[PBEsol] TlInZnSiTe4 (I222, #23), +1.5% uniaxial strain along [100] (remark: without LO-TO splitting): top zone-centre optical mode = 331 1/cm